DFT results

HSE run on (110) Sr2MgAg surface (P4/mmm, No. 123), 5.5 Å thick film finished: calculated band gap = 0.00 eV
optB86b-vdW run on ThNAt (P4/nmm, No. 129) finished: calculated band gap = 2.51 eV
HISS run on FeCo2PdB4 (P-1, No. 2) finished: calculated band gap = 0.00 eV
r²SCAN run on (010) Mg2Si surface (Pnma, No. 62), 4.2 Å thick film finished: calculated band gap = 0.20 eV [observed: bulk Mg2Si (antifluorite, Fm-3m): band gap 0.77 eV (0 K)]
GGA-PBEsol run on ScIr2Co (C2/m) finished: calculated band gap = 0.00 eV
HSE12 run on (0001) NbGe2 surface (P6422, No. 181), 6.8 Å thick film finished: calculated band gap = 0.00 eV [observed: bulk NbGe2 (CrSi2 type, P6222): band gap 0 eV (metallic, no gap)]
r²SCAN run on Fe6Co2N, (101)-oriented film, approximately 8 Å thick, indexed in the ordered unit cell, with Cu on the outermost Co sites finished: calculated band gap = 0.00 eV
r²SCAN run on (001) lacunar spinel V4GeSe8 surface, 5.0 Å thick film finished: calculated band gap = 0.00 eV
HSE run on (100) Ca4BiTe2Br surface (I4/mmm, No. 139), 12.5 Å thick film finished: calculated band gap = 1.97 eV
HSE run on Ti5Sb3 (I4/mcm), (101) surface, 7.2 Å film finished: calculated band gap = 0.00 eV
HSE run on SrCo2Ga5 (Immm), (100) surface, 9.9 Å film finished: calculated band gap = 0.00 eV
HSE run on Hf2CrB6 (P6/mmm), (10-10) surface, 9.2 Å film finished: calculated band gap = 0.00 eV